| compound | case | functional | remark | result |
|---|---|---|---|---|
| rutile GeO₂:Cl (P42/mnm) with Cl_O on 1.04% of O sites, 7.5×10²⁰ cm⁻³ | periodic charge-neutral doping, pristine r2SCAN lattice constants, SOC not included | r²SCAN | the same calculation in HSE06 missed its lab check | Fermi level above the valence band edge 3.323 eV; rise of the absorption edge 1.022 eV; optical effective mass of the electrons 0.421 m_e; unscreened plasma energy 1.56 eV |
| MgZnO₂, Pmc2₁ phase, with 6.25% of Zn replaced by Ta (1.3 × 10^21 cm^-3) | ordered alloy, periodic neutral dopants, undoped r2SCAN lattice, site symmetry m, no SOC | TASK on r2SCAN geometries | the same calculation in HSE06 missed its lab check; another form is close in energy, and other methods may prefer it; the band is ill-defined, so it's taken as rigid; dopant states pin the Fermi level, so the carrier count is an estimate | Fermi level above the valence band edge 4.899 eV; rise of the absorption edge 1.127 eV |
| ZnO (P63mc) with As on 6.25% of the Zn sites (2.6×10²¹ cm⁻³) | periodic array of neutral dopants, at the undoped r2SCAN lattice, site symmetry m, no spin-orbit coupling | LAK on r2SCAN geometries | the same calculation in HSE06 missed its lab check; the Fermi level is uncertain | Fermi level above the valence band edge 3.171 eV; rise of the absorption edge 1.934 eV |
| hydrogen-doped Ga₂O₃ in the α (R-3c) phase (H on 2.08% of O sites, 1.3×10²¹ H atoms per cm³) | periodic charge-neutral doping, pristine r2SCAN lattice constants, SOC not included | TASK on r2SCAN geometries | the same calculation in HSE06 missed its lab check; the Fermi level is uncertain | Fermi level above the valence band edge 5.510 eV |